First-principles data

Q: What does transition-state theory on rev-vdW-DF2//r2SCAN+rVV10 give for MoCl5 adsorbed on a full inhibitor layer of aniline (bound by aniline → C6H6N* + ½ H2; 2.6 per nm²), less one molecule per cell, on clean molybdenum (110) surface (supercell area of 1.54 nm²) (remark: not checked against measurements; with estimated vibrations)?
A: The Arrhenius activation energy for molecular desorption (400 °C) is 5.76 eV, the lg(k_des/s⁻¹), molecular desorption, T = 250 °C is -37.5, the lg(k_des/s⁻¹), molecular desorption, T = 400 °C is -25.1 and the lg(k_des/s⁻¹), molecular desorption, T = 550 °C is -17.2.

Q: What does r2SCAN+rVV10 give for a freestanding rutile-type TiO₂ (P42/mnm) nanosheet with (110) faces and a thickness of 4 cation layers (clean slab) (remark: not checked against measurements; the k-mesh can miss a band edge)?
A: The ionisation energy (mean of both faces) is 7.71 eV, the electron affinity E_vac − E_C (avg. of both sides) is 5.24 eV and the calculated band-gap energy (counting any surface states) is 2.5 eV.

Q: What does DD-PBE0 on HSE06 geometries give for Sb incorporated on the Zr sublattice in monoclinic ZrO₂ (charge 0, spin 1/2, about C1 symmetry, nucleus: O with 3 Zr at 2.15 to 2.27 Å and 1 Sb at 2.28 Å, 2.28 Å from the atom with the most spin) (remark: this charge is never the stable one)?
A: The isotropic ¹⁷O hyperfine constant A_iso is -44.3 MHz, the electron–nuclear dipolar coupling constant T for ¹⁷O (A∥ = A_iso + 2T) is -8.95 MHz, the nuclear quadrupole coupling constant of ¹⁷O is -2.50 MHz and the spin density integrated over the atom's Voronoi cell is 0.063 electrons.

Q: What does HSE06 + Boltzmann transport with a constant mean free path give for ZrCu5 (space group F-43m) (r2SCAN structure) (remark: the same calculation in r2SCAN missed its lab check; the mean Hall coefficient's sign depends on the scattering that is assumed)?
A: The ordinary low-field Hall coefficient R_H at 295 K (negative for electrons) is -1.45 ×10⁻¹⁰ m³/C.

Q: What does PBEsol ΔSCF on r2SCAN+rVV10 geometries give for a C atom (in C3H9Si; bonded to 3 H and Si, and to Ru of the surface; one of 2 alike) of reacted SiMe3Cl (split into C3H9Si (on Ru) and Cl (on Ru)) on adsorbate-free Ru(0001) (adsorbed at an areal density of 0.99/nm²) (remark: not checked against measurements; other products may be lower)?
A: The C 1s core-level shift (CLS) referenced to C with 3 H and one Si as neighbors in the free chlorotrimethylsilane molecule, with the adsorbate-free substrate's work function added is -1.38 eV.

Q: What does r2SCAN+rVV10 give for a C atom (bonded to H and 2 O) of intact adsorbed HCOOH on adsorbate-free Ir(111) (adsorbed at an areal density of 0.98/nm²)?
A: The d_C-H is 1.09 Å, the min. C-O bond distance is 1.23 Å, the longest C–O bond length is 1.29 Å and the height z (z = 0 at the top heavy atom of the adsorbate-free surface) is 3.1 Å.

Task: estimate the DFT-r2SCAN result for Cu substituting for Al at the metastable form of the Σ5 (310)[001] symmetric tilt grain boundary in θ-CuAl2 (substituting for Al 0.4 Å from the boundary plane, one antisite atom per 0.91 nm²) (remark: not checked against measurements).
Answer: energy of the segregated solute minus that of the solute on a substitutional site in bulk CuAl₂ -0.39 eV

Task: estimate the PBE0-D3(BJ)//ωB97X-D3(BJ) result for the electron-induced fragmentation of a free Ir(OH) molecule into a singly charged iridium cation, neutral OH and 2 outgoing electrons (remark: not checked against measurements; a ground state's spin is unsure).
Answer: 0 K thermochemical threshold energy 12.08 eV

Q: What does PBE0-D3(BJ)/SMD//B3LYP-D4 give for the aqueous cleavage of the Ge-O bond of GeH2(SiH3)-OH (a cluster model of SiGe) by OH⁻ (associative pathway, 3 additional explicit waters, etchant concentration 1 mol/L) (remark: this method missed its lab check)?
A: The G(reactant complex) − G(separated reactants) at 25 °C is 9.8 kJ mol⁻¹, the G_rel of the Ge–O bond-forming, H-transfer transition state TS1 (25 °C, zero at separated reactants) is 40.8 kJ mol⁻¹, the Gibbs energy of the addition intermediate at 25 °C measured from the isolated reactants is 34.7 kJ mol⁻¹, the Gibbs free energy of TS2 (Ge–O bond cleavage with H transfer) relative to the separated reactants at 25 °C is 39.8 kJ mol⁻¹ and the ΔG(separated reactants → product complex) at 25 °C is 12.7 kJ mol⁻¹.

Q: What does scalar-relativistic ωB97M-V give for the He–Cr pair (neutral atoms, isolated) (different orbitals for different spins, lowest state found) (remark: unlike r2SCAN's)?
A: The net unpaired electron count at an internuclear distance of 1.4 Å is 4 and the net unpaired electron count at an internuclear distance of 1.5 Å is 4.

Task: estimate the PBE0-D3(BJ) on r2SCAN+rVV10 geometries result for the reaction Si-O + H2S → Si-SH + H-O of one molecule with one Si-O bond in amorphous SiO2 (at one 1.64 Å bond picked for a low transition state, with the attacked Si bonded to 4 O, and the leaving O to 2 Si at an angle of 128° to the bond) (remark: a learned potential made the glass).
Answer: calculated Γ-point band gap of the cell before the molecule is introduced 8.24 eV, calculated cell bandgap at the Γ point with the molecule adjacent, prior to reaction 6.03 eV, calculated E_LUMO − E_HOMO at Γ for the TS cell 6.55 eV and calculated product-state energy gap of the cell at the Gamma point 6.45 eV

Task: estimate the DFT-r2SCAN result for brittle cleavage parallel to the (211) crystallographic plane of CaF₂ (space group #225) (C1 (fluorite) structure, split between adjacent atomic planes spaced 1.11 Å, Ca and F in the top layer of each half).
Answer: normal traction T_n at rigid opening δ = 1.4 Å 10.1 GPa, normal traction T_n at rigid opening δ = 1.9 Å 6.66 GPa, normal traction T_n at rigid opening δ = 2.6 Å 3.52 GPa and normal traction T_n at rigid opening δ = 3.6 Å 1.43 GPa

Task: estimate the CCSD(T)//ωB97X-D3(BJ) result for the gas-phase dissociative electron attachment e⁻ + SnCl2(OMe) → SnCl2⁻ + OCH3 (remark: not checked against measurements).
Answer: 0 K thermochemical threshold energy -0.23 eV

Task: estimate the PBEsol + Boltzmann transport result for AlB2-type NbB₂ (remark: the same calculation in r2SCAN missed its lab check).
Answer: phonon-limited electrical resistivity along a at 673 K 22.9 uOhm cm, electrical resistivity due to phonon scattering at 673 K, current along c 22.0 uOhm cm and direction-averaged phonon-limited resistivity at 673 K 22.6 uOhm cm

Q: What does PBE0-D3(BJ)//ωB97X-D3(BJ) give for gaseous n-C3F7OCF=CF2 (name: perfluoro(propyl vinyl ether)) (remark: not checked against measurements)?
A: The vertical photodetachment energy of the anion is 2.35 eV.

Q: What does RPBE give for the (311) twin boundary in MnP-type NiSi (remark: not checked against measurements; the cut leaves faces that lie above the crystal's plain ones)?
A: The work of separation, W_sep is 2.61 J/m^2.

Q: What does r2SCAN+rVV10//rev-vdW-DF2 give for an adlayer of AlCl on the Al-terminated (100) surface of RuAl (A = 1.07 nm²) (remark: not checked against measurements; at best metastable in rev-vdW-DF2)?
A: The average chemisorption or physisorption energy per adsorbate at 11.2 per nm², negative if bound is -1.87 eV.

Task: estimate the r2SCAN + one-dimensional multiphonon theory with HSE06 coupling result for an interstitial N atom in monoclinic HfO₂ (space group #14) (spin magnetic moments of 0 and 1 μB in charge states -1 and -2, respectively) (remark: one charge is never the lowest (negative U); one vibration describes it poorly; from an extrapolated curve; such values missed their lab check badly, and real capture can be far faster).
Answer: electron capture cross section by direct multiphonon emission at 300 K for the defect in charge state -1 5.5e-24 cm²

Task: estimate the DFT-r2SCAN result for B incorporated on the Mg sublattice adjacent to an interstitial H atom in rocksalt MgO (charge 0, C3v symmetry, atom: the defect's H, with 1 B as neighbours).
Answer: on-site force constant along the stiffest axis (all other atoms fixed) 32.1 eV/Å², second-largest eigenvalue of the single-atom Hessian (all other atoms frozen) 5.16 eV/Å², on-site force constant along the softest direction (all other atoms fixed) 5.15 eV/Å² and harmonic zero-point energy difference (H minus D) 94 meV

Task: estimate the RPBE//rev-vdW-DF2 result for *SiHCl₃ → *SiHCl₂ + *Cl on t-MoSi₂(112) (tetragonal phase, Si-terminated) (remark: the reactant is unbound in this method, so this means little).
Answer: activation energy (E_a) relative to the adsorbed reactant state 0.81 eV

Q: What does transition-state theory on HSE06-D3(BJ)//r2SCAN+rVV10 give for the reaction Si2H5* + H* → SiH2* + SiH4(g) (elimination from an adsorbed fragment; the group's SiH3 leaves with the other site's H) at neighbouring atoms of two dimers in one row (Ge-Si2H5 and Ge-H) on otherwise H-terminated Si(001)-(2×1) (surface supercell of 2.36 nm²) (remark: not checked against measurements)?
A: The log₁₀ of the first-order rate constant for barrier crossing at 400 °C, in s⁻¹ is -3.2, the log₁₀ of the first-order rate constant for barrier crossing at 600 °C, in s⁻¹ is 0.7, the log₁₀ of the first-order rate constant for barrier crossing at 800 °C, in s⁻¹ is 3.2 and the log₁₀ of the first-order rate constant for barrier crossing at 1000 °C, in s⁻¹ is 4.9.

Q: What does PBEsol on rescaled r2SCAN geometries give for a free-standing (110) nanofilm (thickness 0.49 nm) of ZrN (space group #225) (3 atomic layers thick, [1-10] transport direction, T = 300 K) (remark: not checked against measurements)?
A: The width-normalised ballistic conductance for a chemical potential shift of -0.2 eV is 5.15 G₀/nm, the width-normalised ballistic conductance for a chemical potential shift of -0.1 eV is 5.03 G₀/nm, the width-normalised ballistic conductance for a chemical potential shift of +0.1 eV is 5.55 G₀/nm and the width-normalised ballistic conductance for a chemical potential shift of +0.2 eV is 6.02 G₀/nm.

Q: What does r2SCAN + Boltzmann transport with a constant mean free path give for Mg₂Pb (space group #62) (relaxed using the r2SCAN functional, b the shortest axis and c the longest) (remark: this method missed its lab check; a component's sign depends on the scattering that is assumed; the bands' parts of the mean Hall coefficient nearly cancel, so unequal scattering could change even its sign)?
A: The ordinary low-field Hall coefficient R_H for B ∥ a at 295 K (negative for electrons) is 1.24 ×10⁻¹⁰ m³/C, the ordinary R_H (B ∥ b, B → 0, 295 K) is -12.7 ×10⁻¹⁰ m³/C, the initial slope dρ_H/dB of the ordinary Hall resistivity at 295 K for B ∥ c (negative if electron-like) is -0.649 ×10⁻¹⁰ m³/C and the direction-averaged initial slope dρ_H/dB of the ordinary Hall resistivity at 295 K (negative if electron-like) is -4.05 ×10⁻¹⁰ m³/C.

Task: estimate the transition-state theory on r2SCAN+rVV10 result for (cyclopentadienyl)tris(dimethylamido)hafnium adsorbed on clean cobalt (0001) surface (0.84 nm² periodic slab, gas held at 10 Pa) (remark: crowded by its periodic images).
Answer: log₁₀ of the equilibrium fractional surface coverage of the undissociated molecule at 250 °C, reactions excluded -0.1